We ran optB88-vdW//rev-vdW-DF2 on *CH₂CH → *CH₂C + *H over Mo(111) (remark: not checked against measurements) and found that its reaction energy with each species adsorbed separately is -0.42 eV.
We ran r2SCAN on r2SCAN+rVV10 geometries on one Ar atom in hydrogen-free a-SiOC containing 9 at.% carbon (Si₄₂C₁₀O₆₄ cell) (at the bottleneck of one simulation cell, within a ring of 7 Si and 7 O, centered 2.26 Å from the nearest atom of the unperturbed glass, shortest contact Ar···O 2.60 Å) (remark: not checked against measurements; the glass is a bond-switching model) and found that its permeation barrier (highest point on the lowest-barrier path through the glass, relative to the free gas) is 1.28 eV and its activation energy for diffusion, from the most stable site to the top of the easiest path through the glass is 1.36 eV.
We ran r2SCAN+rVV10 on the etch step *WF5 + *F → WF6(g) (the W is an adatom, and takes F from the terrace) on W(110) with 8.0 F per nm² on its terrace (1.13 nm² cell) and found that its Bader charge on the reacting F atom in the transition state is -0.69 e.
When phosphorus at the aluminum position in α-aluminium oxide in R3̄c (charge 0, atom: O with 1 P at 1.73 Å and 3 Al at 1.88 to 2.18 Å, 1.7 Å from the defect) is calculated with HSE06 ΔSCF on r2SCAN geometries (remark: such values missed their lab check), the O 1s core-level shift (CLS) referenced to the ideal bulk crystal is 0.66 eV.
When an inhibitor layer of aniline (bound by aniline → C6H6N* + H*, opening a bond of the surface) on methylated amorphous SiO2 (a model of SiOCH), with 2.8 Si-CH3 and 1.4 OH per nm² (1.45 nm² cell) is calculated with optB88-vdW//r2SCAN+rVV10 (remark: r2SCAN+rVV10 missed its lab check on layers' densities and losses; one patch of a glass that a learned potential made; sensitive to the site; the slab may have a lower form; this layer may not form), the saturation coverage, until sites run out or further molecules gain over 0.8 eV less than the first is 4.1 molecules per nm².
We ran harmonic transition-state theory on r2SCAN+rVV10//rev-vdW-DF2 on NH₃(a) + I(a) → NH₂(a) + HI(a) on TaSi₂(101̄2) (Si-terminated) (remark: the same calculation in rev-vdW-DF2 missed its lab check on barriers) and found that its lg(k_rev/s⁻¹) at 300 °C, site-normalised, unit coverages is 7.9.
When a surface O atom (bonded to H and 2 Zn, and to Mg of the adsorbate; 0.3 Å below the adsorbate-free surface's top heavy atom; one of 2 alike) beside intact adsorbed MgCp2 on a-InGaZnO₄ (6.9 OH/nm²) (adsorbed at an areal density of 0.86/nm²) is calculated with PBEsol ΔSCF on r2SCAN+rVV10 geometries (remark: its lab check passed, but had no case like this; one small patch, and a learned potential made the glass; the surface is metastable, as it has a lower form; partly dissociated, with a bond stretched by over 18%; a bond of the surface opens), the O 1s BE (vs. E_vac of the adsorbate-free surface, one-point calibration to experiment) is 536.41 eV and the O 1s relative binding energy (substrate line set to zero) is 1.76 eV.
When the gas-phase DEA reaction WOCl₂ + e⁻ → WCl₂⁻ + O is calculated with PBE0-D3(BJ)//ωB97X-D3(BJ) (remark: not checked against measurements; a ground state's spin is unsure), the thermochemical reaction threshold ΔE(0 K) is 5.71 eV.
When one NO molecule in borophosphosilicate glass with three B and two P to 14 Si (modelled as Si28B6P4O75) (at one cell's lowest site, centred 2.89 Å from the nearest atom of the undisturbed glass, closest contact N to O 2.78 Å) is calculated with PBE0-D3(BJ) on r2SCAN+rVV10 geometries (remark: not checked against measurements; the glass is a bond-switching model; the search can miss sites where the gas takes an electron or reacts), the E_sol (vs. free gas, < 0 if bound) is -0.25 eV.
We ran B2GP-PLYP-D3(BJ)//ωB97X-D3(BJ) on the gas-phase ion-pair formation e⁻ + InMe3(NCMe) → InMe2(NCMe)⁺ + CH3⁻ + e⁻ (NCMe: acetonitrile) (remark: not checked against measurements) and found that its thermochemical reaction threshold ΔE(0 K) is 7.55 eV.
We ran PBEsol on anti-site disordering in scandium trialuminide (Al₃Sc) in Pm3̄m (chemical long-range order 0.74 on a scale from 0 for random to 1 for ordered) and found that its typical dNN(Sc–Sc) is 3.03 Å, its typical shortest Sc–Al distance for each Sc atom is 2.85 Å and its typical dNN(Al–Al) is 2.85 Å.
We ran r2SCAN+rVV10 on a zero-bias MIM junction of FE Hf₀.₅Zr₀.₅O₂(001) (Pca2_1) with Mo(110) on both sides (8 cation planes thick, ordered alloy, bcc Mo strained to fit the film, abrupt single-domain model, polarization counted from cubic fluorite, with 1/2 O removed and 1/2 N added for each outermost cation at its top interface, polarized toward the top interface, at the interface that the polarization points toward) (remark: not checked against measurements) and found that its maximum O–cation rumpling at the film's termination (positive for O outward) is 0.72 Å.
We ran HSE06 on r2SCAN geometries on a Ga atom (bonded to 4 O; to 5 O without the defect; 3.24 Å from the defect) at interstitial H (charge -1; as H on metal; nearest metals Ga at 1.6 Å, Ga at 2.1 Å, Ga at 2.9 Å, Zn at 3.1 Å and Zn at 3.2 Å) in amorphous oxide of Ga and Zn in the atomic ratio 2:1 (remark: such values missed their lab check; a learned potential made the glass; usually not the lowest form at this charge; includes a lasting rearrangement of the glass) and found that its NQCC C_Q for Ga-71 is -25.8 MHz.
We ran r2SCAN+rVV10 on the reaction Si-O + H2O → Si-OH + H-O of one molecule with one Si-O bond in Si₂N₂O in the amorphous state (a single 1.63 Å bond, picked for its low TS energy, between the attacked Si (bound to 3 O, 1 N) and the leaving O (bound to 2 Si, bond angle 122°)) (remark: this method missed its lab check on reaction energies; a learned potential made the glass; the attacked bond doesn't fully break) and found that its reaction Gibbs energy at 25 °C and 1 bar partial pressure of each gas is -0.02 eV, its reaction Gibbs energy at 400 °C and 1 bar partial pressure of each gas is 0.61 eV and its reaction Gibbs energy at 900 °C and 1 bar partial pressure of each gas is 1.41 eV.
We ran optB88-vdW//rev-vdW-DF2 on the step in which adsorbed Al(C₂H₅)₂ and adsorbed CuCl react to give adsorbed Al(C₂H₅)₂Cl and adsorbed Cu on Al-terminated θ-CuAl₂(001) (remark: the same calculation in rev-vdW-DF2 missed its lab check) and found that its reaction barrier referenced to the separately adsorbed reactants is 0.40 eV.
When molybdenum at the boron position in zincblende boron monophosphide in F4̄3m (net charge -1 e) is calculated with HSE06 (remark: from a small supercell, whose images affect the defect strongly), the nearest-neighbor Mo–P distance (4 P atoms) is 2.20 Å and the k_stretch(Mo–P) for the 4 nearest P atoms is 19.0 eV/Å².
When gaseous Rh(EtCp)(CO) is calculated with ωB97M-V//ωB97X-D3(BJ), the E(triplet) − E(singlet) is 6.3 kJ/mol.
When HfNiP in Pnma (r2SCAN-relaxed structure, b < a < c) is calculated with r2SCAN + SOC + Boltzmann transport with a constant mean free path (remark: the same calculation in r2SCAN missed its lab check; a component's sign depends on the scattering that is assumed), the ordinary low-field Hall coefficient RH for B ∥ a at 295 K (negative for electrons) is 2.06 ×10⁻¹⁰ m³/C, the ordinary Hall coefficient R0 at 295 K in a weak field parallel to b (negative for electron-like carriers) is 0.482 ×10⁻¹⁰ m³/C, the ordinary weak-field Hall coefficient at 295 K with the field along the c axis (negative for electron-like carriers) is 2.95 ×10⁻¹⁰ m³/C and the ordinary RH at 295 K (low-field limit, directional average, negative if electron-like) is 1.83 ×10⁻¹⁰ m³/C.
When interstitial Ti in diamond cubic Si in Fd-3m (charge +1, spin 3/2, about Td symmetry, nucleus: Ti with 10 Si at 2.47 to 2.77 Å, part of the defect and with the most spin) is calculated with DD-PBE0 on HSE06 geometries (remark: not checked against measurements), the nuclear quadrupole coupling constant CQ of ⁴⁷Ti is 0.00 MHz.
We ran r2SCAN+rVV10 on an isolated GaN(0001) slab of 6 cation planes built from the P6_3mc wurtzite phase (2×2 supercell, 3 OH⁻ adsorbed on the positive surface and as many H⁺ on the negative surface per 35 Å² cell) (remark: not checked against measurements) and found that its interlayer spacing between cation layers 1 and 2 (numbered from the positively polarized surface) is 2.590 Å, its interlayer spacing between cation layers 2 and 3 (numbered from the positively polarized surface) is 2.592 Å, its interlayer spacing between cation layers 3 and 4 (numbered from the positively polarized surface) is 2.592 Å, its interlayer spacing between cation layers 4 and 5 (numbered from the positively polarized surface) is 2.594 Å and its interlayer spacing between cation layers 5 and 6 (numbered from the positively polarized surface) is 2.599 Å.
We ran PBEsol ΔSCF on r2SCAN+rVV10 geometries on an O atom (bonded to C, and to 2 Ru of the surface) of intact adsorbed MeCHO on clean Ru(0001) surface (adsorbed at an areal density of 0.99/nm²) (remark: not checked against measurements; at best metastable, as a reacted form is lower) and found that its core-level O 1s binding-energy shift (relative to O bonded to C in gaseous MeCHO, after adding the adsorbate-free surface's work function) is -2.24 eV.
When the gas-phase dissociation HfS2⁻ → HfS + S⁻ is calculated with ωB97M-V//ωB97X-D3(BJ) (remark: not checked against measurements), the dissociation energy at 0 K is 4.84 eV.
When Si–Si oxidation by HO₂⁻(aq) in silicon modeled as the Si(SiH₃)₂(OH)-SiH₃ cluster (multistep oxidation in 1 M etchant with 4 extra explicit solvent waters) is calculated with ωB97M-V/SMD//B3LYP-D4 (remark: this method missed its lab check), the Eel(reactant complex) − Eel(separated reactants) is -73.9 kJ/mol, the electronic energy of TS1 (Si–O bond formation) relative to the isolated reactants is -43.7 kJ/mol, the relative electronic energy of the adduct intermediate (separated reactants set to zero) is -66.6 kJ/mol, the electronic energy of the second transition state relative to the separated reactants (Si-O forms, Si-Si breaks, O-O breaks and H transfer) is -45.3 kJ/mol and the relative electronic energy of the product complex (separated reactants set to zero) is -588.1 kJ/mol.
When the post-reaction complex for the gas-phase ligand metathesis MoCl₅ + SiH(CH₃)₃ → MoHCl₄ + SiCl(CH₃)₃ (S = 1/2) is calculated with PBE0-D3(BJ)//ωB97X-D3(BJ) (remark: not checked against measurements), the H_rel (298 K, separated reactants as zero) is -84.9 kJ/mol.